First-principles data

DFT (r2SCAN) predicts that a (0001)-oriented Co7Y2 surface (space group R-3m) (outermost layer half a layer of Co, subsurface Y) has a sphere-integrated magnetic moment of the topmost cobalt atoms of 1.92 Bohr magnetons and a sphere-integrated magnetic moment of the topmost yttrium atoms of 0.30 Bohr magnetons.

r²SCAN+rVV10 with HSE06 band edges gives W-site Re in 2H-tungsten ditelluride a no. of unpaired e⁻ (charge +1) of 0.00, a no. of unpaired e⁻ (charge 0) of 1 and a no. of unpaired e⁻ (charge -1) of 0.00.

DFT (r2SCAN) predicts that a (100)-oriented wurtzite-derived Mg2PN3 surface (outermost layer Mg, subsurface N, from the bulk band edges) has a VBM depth below vacuum of 3.79 eV.

DFT (r2SCAN) predicts that a (001)-oriented AlGaPd2Sr surface (space group P4/nmm) (outermost layer Pd, subsurface 2 Ga) has a vacuum work function of 4.21 eV.

hybrid DFT (HSE06) gives Se-site N in ordered Hg0.25Zn0.75Se (space group Pmn2_1) (Wyckoff site 4b, x = 0.24, y = 0.66, z = 0.36) (remark: further charges may be stable) a trap level E_t − E_v (+/−) of 0.17 eV and a trap depth E_c − E_t (+/−) of 1.53 eV.

hybrid DFT (HSE06) gives an O self-interstitial in clinoenstatite-type magnesium metagermanate a trap level E_t − E_v (+/0) of 0.73 eV, a donor ionization energy (+/0) of 3.86 eV, a trap level E_t − E_v (0/2−) of 2.81 eV and a trap depth E_c − E_t (0/2−) of 1.78 eV.

hybrid DFT (HSE06) gives a missing As atom in zinc-blende aluminum arsenide (space group F-43m) a trap level E_t − E_v (2+/+) of 0.26 eV, a trap depth E_c − E_t (2+/+) of 1.84 eV, a trap level E_t − E_v (+/0) of 1.45 eV, a donor ionization energy (+/0) of 0.64 eV, an acceptor ionization energy (0/−) of 1.47 eV and a trap depth E_c − E_t (0/−) of 0.62 eV.

r²SCAN on a learned potential's paths predicts that migration of the O vacancy in ordered Hf0.25Zr0.75O2 (space group P-1) (ion charge: -2, path: the easiest) has an activation energy for migration of 0.76 eV.